With PBE, we obtain for a V_{Hf}⁰ center (site 2 of 2) in ordered Mg0.5Zn0.5HfO3 (R3) (periodic cell with 40 atoms) a calculated largest gap near EF of 4.246 eV and a calculated energy gap between occupied and unoccupied states of 0.000 eV.
Calculations on Si3C (P-4m2) (with +1.2% equibiaxial strain applied parallel to (001)) with LDA yield a density of states within about 0.4 eV of the Fermi energy of 0.125 states/eV per atom.
With PET-MAD-S 1.6 (machine-learned potential), we obtain for AgCuSn (I4/mmm) a mean atomic volume of 18.4 Å³ per atom.
With r2SCAN+D3(BJ)-ATM+SOC, we obtain for Ti4S4TeSe3 (P3m1) a density of states within about 0.4 eV of the Fermi energy of 0.269 states/eV per atom.
Calculations on a two-dimensional (2D) nanosheet of SnS2 with r2SCAN yield a conduction band minimum below the vacuum level of 5.13 eV.
In experiments on TiSi (orthorhombic, Pnma), the formation enthalpy is -39.2 kcal/mol. With BLYP, we obtain for TiSi (Cmmm) (remark: doubtful: it includes the strain energy of another functional's geometry) an E_form of -0.27 eV atom⁻¹.
With PET-OMAD-S (machine-learned potential), we obtain for ordered Cd0.5Zn0.5Te0.5Se0.5 (R3m) (remark: doubtful: the cell and its end members may not have kept one structure) a ΔE_mix vs. R3m CdZnSe2 and R3m CdZnTe2 of -10.30 meV per atom.
Experimentally, TiH2 (Fm-3m) has a formation enthalpy of -144 kJ/mol (cubic, 298 K). With r2SCAN, we obtain for δ-TiH2 (Fm-3m) an E_form of -0.55 eV atom⁻¹.
With PBE, we obtain for Ti2HfCN2(010) (Imm2) (film thickness 8.7 Å) a work function φ of 2.97 eV.
With PET-OMat-S (machine-learned potential), we obtain for the (11-20) surface of Al4P2AsSb (R3m) (10.1 Å film) a surface energy per unit area of 0.62 J/m².
Calculations on zircon-type HfSiO4(110) (film thickness 4.7 Å) with r2SCAN yield a surface energy per unit area of 1.51 J/m².
Calculations on W2MoSiGe5(001) (C2) (film thickness 20.2 Å) with SevenNet-0 (machine-learned potential) yield a surface energy per unit area of 0.68 J/m².
With PBE, we obtain for IrRh2(11-20) (P-3m1) (film thickness 4.1 Å) a mean nearest-neighbour distance of 2.557 Å, a slab thickness between the outermost nuclei of 2.523 Å and a minimum atomic pair distance r_min of 2.474 Å.
Calculations on Cd3SeTe2 (Imm2) with LAK (remark: doubtful: it includes the strain energy of another functional's geometry) yield an E_form of -0.67 eV atom⁻¹.
Calculations on TiTaGe2Si2(110) (F222) (film thickness 8.4 Å) with PBEsol yield a surface energy per unit area of 2.34 J/m².
Calculations on a V_{Si}⁰ center (site 7 of 9) in ordered Ge0.25Si0.75 (P3m1) (Si-rich environment, 36 atoms per supercell) with PET-OMat-S (machine-learned potential) yield an energy of formation of 3.33 eV.
With MACE-MPA-0+D3(BJ) (machine-learned potential), we obtain for Y2InGaO6 (R3) a K0 of 155 GPa.
Calculations on a Se_{Cl} center (site 2 of 4) in KFeCl4 (P2_1/c) (substituted fraction x = 1/16) with r2SCAN yield a substitution energy of 2.53 eV.
With PBEsol, we obtain for ZrVS8 (P422) a calculated band-gap energy of 0.00 eV.
Calculations on the (110) surface of AgPS3 (C2/m) (17.0 Å film) with MACE-MPA-0 (machine-learned potential) yield a surface energy per unit area of 0.04 J/m².
Calculations on RbSrCO3F(11-20) (P-6m2) (film thickness 10.5 Å) with r2SCAN+D3(BJ) yield a conduction band minimum below the vacuum level of 1.23 eV.
With PBE, we obtain for a Mo_{Ta}⁰ center (site 2 of 3) in Ta5MoN6 (P-31m) (periodic cell with 36 atoms) a mean radial shift ⟨Δr⟩ of the defect's first neighbours (negative if inward) of 0.014 Å and a largest atomic shift in the host crystal of 0.018 Å.
With SevenNet-l3i5 (machine-learned potential), we obtain for Cu substituting for Pd in PdSe2 (Pa-3) (1 in 8) a substitution energy of 0.41 eV.
With HSE06@PBE, we obtain for a sheet of SnGeSe2 (P21/m) (2 layers) a calculated minimum direct band gap of 1.341 eV.